## Ta (space group Im-3m), vacancy-assisted antimony migration, on the Ta sublattice, in a pair with one Ta vacancy
optB86b-vdW on r²SCAN geometries results
remark: not checked against measurements
migration barrier (in all three dimensions): 1.07 eV
top of the highest hop in which the guest moves (above the lowest guest-vacancy pair): 0.51 eV
solute-vacancy binding energy (positive if they attract): 0.56 eV

## diffusion of the pair of substitutional Cu and a vacancy on Al sites in bulk Al3Sc
GGA-PBEsol results
remark: the same calculation in r2SCAN missed its lab check
migration barrier: 1.16 eV